Bi₃SbS₄Te₂ (space group Pm, #6) | rVV10 | mean distance from Bi to its 3 nearest neighbours: 2.821 Å | mean distance from Sb to its 3 nearest neighbours: 2.682 Å
BiSbSe₃ (space group Pmn2₁, #31) | r2SCAN+D3(BJ) | mean distance from Bi to its 3 nearest neighbours: 2.794 Å
CaBiSbTiO₆ (space group R3, #146) | r2SCAN (remark: doubtful: two programs disagree under PBEsol) | mean distance from Bi to its 3 nearest neighbours: 2.150 Å
BiSb3Se6 (space group Pmn21) | r2SCAN+D3(BJ) | mean distance from Bi to its 3 nearest neighbours: 2.777 Å